| Formula | Symmetry | System | Method | Remark | Result |
|---|---|---|---|---|---|
| C | Fd-3m | Mg on C's site next to N on C's site, charge 0, spin 1/2, about Cs symmetry | HSE06 | - | total spin-up minus spin-down population of the C atoms 0.94 electrons; total spin-up minus spin-down population of the Mg atoms 0.06 electrons; total spin-up minus spin-down population of the N atoms 0.00 electrons |
| 4H-silicon carbide | - | V_{Si}-S_{C} pair, 4H polytype, q = 0, S = 1, C(h) and Si(h) sites, near-Cs | PBEsol on HSE06 geometries | - | total spin-up minus spin-down population of the C atoms 1.82 electrons; total spin-up minus spin-down population of the S atoms 0.03 electrons; total spin-up minus spin-down population of the Si atoms 0.15 electrons |
| monoclinic hafnia | - | Mg_{Hf}-C_{O} pair, -1 charge state, spin-1/2, at the O site with 3 Hf neighbors at an average distance of 2.08 Å, near-C1 symmetry | DD-PBE0 on HSE06 geometries | this charge is never the stable one | total spin-up minus spin-down population of the C atoms 0.64 electrons; total spin-up minus spin-down population of the Hf atoms 0.10 electrons; total spin-up minus spin-down population of the Mg atoms 0.01 electrons; total spin-up minus spin-down population of the O atoms 0.25 electrons |
| monoclinic zirconium dioxide | P2₁/c | Si_{Zr}-C_{O} pair, +1 charge state, spin-1/2, at the O site with 4 Zr neighbors at an average distance of 2.21 Å, near-C1 symmetry | PBEsol on HSE06 geometries | this charge is never the stable one | total spin-up minus spin-down population of the C atoms 0.67 electrons; total spin-up minus spin-down population of the O atoms 0.24 electrons; total spin-up minus spin-down population of the Si atoms 0.03 electrons; total spin-up minus spin-down population of the Zr atoms 0.06 electrons |
| β-silicon nitride | - | Mg_{Si}-C_{Si} pair, q = -1, S = 1/2, approximately C1 symmetry | r2SCAN on HSE06 geometries | - | total spin-up minus spin-down population of the C atoms 0.00 electrons; total spin-up minus spin-down population of the Mg atoms 0.00 electrons; total spin-up minus spin-down population of the N atoms 0.98 electrons; total spin-up minus spin-down population of the Si atoms 0.02 electrons |
| HZO (HfZrO₄) | Pc | N_{O}-C_{O} pair, polar orthorhombic phase, Hf, Zr alternating by (001) plane, charge 0, spin 1/2, O site (2 Hf, 2 Zr, mean 2.19 Å) plus O site (2 Hf, 2 Zr, mean 2.19 Å), approx. C1 symmetry | r2SCAN on HSE06 geometries | - | total spin-up minus spin-down population of the C atoms 0.54 electrons; total spin-up minus spin-down population of the Hf atoms 0.16 electrons; total spin-up minus spin-down population of the N atoms 0.15 electrons; total spin-up minus spin-down population of the O atoms 0.14 electrons; total spin-up minus spin-down population of the Zr atoms 0.01 electrons |
| beta-Ga2O3 | C2/m | C on O's site next to interstitial Li, charge 0, spin 1/2, on the O site with 4 Ga at a mean 2.01 Å, about C1 symmetry | r2SCAN on HSE06 geometries | this charge is never the stable one | total spin-up minus spin-down population of the C atoms 0.67 electrons; total spin-up minus spin-down population of the Ga atoms 0.10 electrons; total spin-up minus spin-down population of the Li atoms 0.00 electrons; total spin-up minus spin-down population of the O atoms 0.23 electrons |
| disilicon dinitride oxide (Si₂N₂O) | Cmc2₁ | N_{O}-C_{N} pair, q = +1, S = 1/2, approximately C1 symmetry | HSE06 | - | total spin-up minus spin-down population of the C atoms 0.28 electrons; total spin-up minus spin-down population of the N atoms 0.57 electrons; total spin-up minus spin-down population of the O atoms 0.01 electrons; total spin-up minus spin-down population of the Si atoms 0.14 electrons |